| formula | symmetry | system | theory | volume per atom [Å^3/atom] |
|---|---|---|---|---|
| CdZnSe2 | P6_3mc, no. 186 | biaxial ε_∥ = -3%, (0001) plane | DFT (PBEsol) | 24.3 |
| YScAlN3 | P3m1 | - | r2SCAN meta-GGA | 11.4 |
| MgZnSiO4 | Imma | +2.4% uniaxial strain along [001] | rigid-ion Morse (force field) | 9.6 |
| HfSSe | P3m1, no. 156 | - | DFT-LDA | 22.0 |